First-principles data

AgCdCl<sub>4</sub> (space group #14) by r2SCAN+rVV10 → hole DOS mass m<sub>dh</sub> 6.7 m₀, hole effective density of states (Nv) at 300 K 4.4e+20 cm^-3, energy offset ΔE to the next same-spin valence band 0.00 eV
LaAt<sub>3</sub> (space group #63) by r2SCAN+rVV10 → hole DOS mass m<sub>dh</sub> 0.83 m₀, hole effective density of states (Nv) at 300 K 1.9e+19 cm^-3, ΔE(VB1–VB2) 0.41 eV
SnSeS (space group Pmn21) by r2SCAN+rVV10 → hole DOS mass m<sub>dh</sub> 1.7 m₀, hole effective density of states (Nv) at 300 K 5.6e+19 cm^-3, ΔE(VB1–VB2) 0.00 eV
CdICl (space group #11) by r2SCAN+rVV10 → hole DOS mass m<sub>dh</sub> 1.8 m₀, hole effective density of states (Nv) at 300 K 5.8e+19 cm^-3, ΔE(VB1–VB2) 0.32 eV